Simulation summary

rev-vdW-DF2 run on substitutional Hf at a top-layer Si site of the Si-terminated NiSi2(111) surface finished: z(Hf) − z(top atoms of clean surface) = 0.40 angstrom, off-site displacement of Hf = 0.40 angstrom, nearest-neighbor Hf–Ni distance = 2.49 angstrom, nearest-neighbor Hf–Si distance = 2.86 angstrom, Bader charge on Hf = 1.28 e, maximum host-atom displacement = 0.06 angstrom
rev-vdW-DF2 run on substitutional Hf at a site 5.2 Å below the Rh(110) surface finished: z(Hf) − z(top atoms of clean surface) = -5.24 angstrom, off-site displacement of Hf = 0.02 angstrom, nearest-neighbor Hf–Rh distance = 2.68 angstrom, Bader charge on Hf = 1.57 e, maximum host-atom displacement = 0.10 angstrom
rev-vdW-DF2 run on Si-terminated IrSi(011) with one Ir atom 3.5 Å below the surface replaced by Hf, axes b < a < c (remark: a whole plane shifted sideways, so it may depend on the slab's size) finished: z(Hf) − z(top atoms of clean surface) = -3.25 angstrom, off-site displacement of Hf = 0.29 angstrom, nearest-neighbor Hf–Si distance = 2.64 angstrom, nearest-neighbor Hf–Ir distance = 2.69 angstrom, Bader charge on Hf = 1.54 e, maximum host-atom displacement = 0.47 angstrom
rev-vdW-DF2 run on substitutional Hf at a lattice site 2.2 Å below the stepped Ir(211) surface finished: z(Hf) − z(top atoms of clean surface) = -2.17 angstrom, off-site displacement of Hf = 0.08 angstrom, nearest-neighbor Hf–Ir distance = 2.63 angstrom, Bader charge on Hf = 1.65 e, maximum host-atom displacement = 0.07 angstrom